DFT results

compound & case & method & remark & result \\
\hline
fluorinated m-HfO$_2$(-111) (18.3 F/nm²) & one impact of a neutral 25 eV H atom, incident along the normal, aimed at a point 0.1 Å from the highest Hf atom, on a line that passes 0.54 Å from F 1.8 Å above the top and 0.10 Å from Hf at the top, slab at 0 K, depths below the host's highest atom, negative above it & r2SCAN molecular dynamics & one trajectory, not a mean & projectile's kinetic energy 16.7 fs into the simulation 22.56 eV \\
Cl-Si(100)(2×1) with one Si-Cl bond on each dimer atom & one impact of a neutral 15 eV Ar atom, incident along the normal, aimed at a point 0.1 Å from the highest Si atom, on a line that passes 0.75 Å from Cl 1.9 Å above the top and 0.10 Å from Si at the top, slab at 0 K, depths below the host's highest atom, negative above it & r2SCAN molecular dynamics & one trajectory, not a mean & projectile's kinetic energy 58 fs into the simulation 1.66 eV; projectile's kinetic energy 99.9 fs into the simulation 0.18 eV; projectile's kinetic energy 183.9 fs into the simulation 0.14 eV; projectile's kinetic energy 267.9 fs into the simulation 0.15 eV; projectile's kinetic energy 351.9 fs into the simulation 0.16 eV; projectile's kinetic energy 435.9 fs into the simulation 0.15 eV \\
clean W(100) surface & one impact of a neutral 25 eV He atom, perpendicular impact on a slab at 0 K, lateral offsets of 1.87 Å from an uppermost W and 0.60 Å from W lying 1.5 Å below the top, depth positive below the highest host atom & r2SCAN molecular dynamics & one trajectory, not a mean & projectile's kinetic energy 12 fs into the simulation 7.37 eV; projectile's kinetic energy 12.9 fs into the simulation 10.58 eV; projectile's kinetic energy 17.5 fs into the simulation 11.58 eV; projectile's kinetic energy 22.7 fs into the simulation 20.19 eV; projectile's kinetic energy 26.8 fs into the simulation 22.44 eV; projectile's kinetic energy 30.7 fs into the simulation 22.98 eV \\
bare Pt(111) & one impact of a neutral 6.8 eV Xe atom, incident at 30° from the normal, on a line that passes 0.39 Å from Pt at the top and 0.99 Å from Pt 2.3 Å below the top, slab at 0 K, depths below the host's highest atom, negative above it & r2SCAN molecular dynamics & one trajectory, not a mean & projectile's kinetic energy 1.3 fs into the simulation 6.86 eV; projectile's kinetic energy 24 fs into the simulation 6.91 eV; projectile's kinetic energy 44.4 fs into the simulation 6.88 eV; projectile's kinetic energy 65 fs into the simulation 6.52 eV; projectile's kinetic energy 87 fs into the simulation 4.20 eV; projectile's kinetic energy 97.5 fs into the simulation 1.58 eV \\